1. BaAg<sub>2</sub>GeSe<sub>2</sub>S<sub>2</sub> [Fmm2, #42]: r2SCAN + SOC VB spin splitting 0.00 meV, valence-band spin-splitting coefficient α 0.08 eV Å, conduction-band spin splitting 0.00 meV, conduction band spin splitting parameter α<sub>c</sub> 0.10 eV Å
2. PdCl4 [C2/c]: r2SCAN + SOC VB spin splitting 0.00 meV, valence-band spin-splitting coefficient α 0.00 eV Å, conduction-band spin splitting 0.00 meV, conduction band spin splitting parameter α<sub>c</sub> 0.00 eV Å
3. SrBiO3 [C2/m]: r2SCAN + SOC VB spin splitting 0.00 meV, valence-band spin-splitting coefficient α 0.00 eV Å, conduction-band spin splitting 0.00 meV, conduction band spin splitting parameter α<sub>c</sub> 0.00 eV Å
4. La2AgInTe5 [Cmc21]: r2SCAN + SOC VB spin splitting 0.00 meV, valence-band spin-splitting coefficient α 0.14 eV Å, conduction-band spin splitting 25 meV
5. zinc indium selenide [R3m, #160]: r2SCAN + SOC VB spin splitting 0.00 meV, conduction-band spin splitting 0.00 meV
6. La<sub>2</sub>Al<sub>2</sub>GeS<sub>8</sub> [Cmc2<sub>1</sub>, #36]: r2SCAN + SOC VB spin splitting 0.00 meV, conduction-band spin splitting 0.00 meV
7. BiCuTe<sub>2</sub> [Pnma, #62]: r2SCAN + SOC VB spin splitting 0.00 meV, valence-band spin-splitting coefficient α 0.00 eV Å, conduction-band spin splitting 0.00 meV, conduction band spin splitting parameter α<sub>c</sub> 0.00 eV Å
8. K<sub>4</sub>Ag<sub>2</sub>AsP [Amm2, #38]: r2SCAN + SOC VB spin splitting 0.00 meV, conduction-band spin splitting 0.00 meV
9. Lu5Y3O12 [I212121]: r2SCAN + SOC VB spin splitting 11 meV, valence-band spin-splitting coefficient α 0.11 eV Å, conduction-band spin splitting 0.00 meV
10. FrAcF<sub>4</sub> [P4/mmm, #123]: r2SCAN + SOC VB spin splitting 0.00 meV, valence-band spin-splitting coefficient α 0.00 eV Å, conduction-band spin splitting 0.00 meV, conduction band spin splitting parameter α<sub>c</sub> 0.00 eV Å
11. AsSeS [P2<sub>1</sub>, #4]: r2SCAN + SOC VB spin splitting 69 meV, valence-band spin-splitting coefficient α 0.49 eV Å, conduction-band spin splitting 32 meV
12. Rb<sub>3</sub>Tl<sub>2</sub>AgCl<sub>6</sub> [C2/m, #12]: r2SCAN + SOC VB spin splitting 0.00 meV, valence-band spin-splitting coefficient α 0.00 eV Å, conduction-band spin splitting 0.00 meV, conduction band spin splitting parameter α<sub>c</sub> 0.00 eV Å
13. AuPS<sub>2</sub> [Cm, #8]: r2SCAN + SOC VB spin splitting 0.00 meV, valence-band spin-splitting coefficient α 0.11 eV Å, conduction-band spin splitting 90 meV
14. alpha-bismuth(III) telluride: r2SCAN + SOC VB spin splitting 0.00 meV, valence-band spin-splitting coefficient α 0.00 eV Å, conduction-band spin splitting 0.00 meV, conduction band spin splitting parameter α<sub>c</sub> 0.00 eV Å
15. Rb<sub>3</sub>TlTe<sub>2</sub> [Ibam, #72]: r2SCAN + SOC VB spin splitting 0.00 meV, valence-band spin-splitting coefficient α 0.00 eV Å, conduction-band spin splitting 0.00 meV, conduction band spin splitting parameter α<sub>c</sub> 0.00 eV Å
16. RbGe<sub>3</sub>TaO<sub>9</sub> [P-6c2, #188]: r2SCAN + SOC VB spin splitting 0.00 meV, conduction-band spin splitting 0.00 meV